Calculations on an O vacancy near the interface of ZrO2/SiO2 on Si(001) (0.8 Å into the amorphous SiO2 from interface 3, the second interface of SiO2 with ZrO2, at a site bonded to 1 Si + 2 Zr, Fermi level at the VBM of Si, against O2 molecules) with HSE06 (remark: one site in one model; not checked against measurements) yield a defect formation energy E_f for q = +1 of 5.64 eV and a defect formation energy E_f for q = -1 of 7.33 eV.
With r2SCAN+rVV10 on rescaled rev-vdW-DF2 geometries, we obtain for sulfur in-diffusion at Ti(0001) (1.9 S atoms/nm², from the lowest-energy site within 2.15 Å below the surface to the lowest-energy site at a depth of 2.15–4.3 Å) (remark: not checked against measurements; magnetic, but relaxed without spin) an E_a (overall, without ZPE) of 1.59 eV.